With DFT-PBEsol, we obtain for rutile RuO2 (at p = 1.5 GPa) a ΔV/V0 of -0.529 %.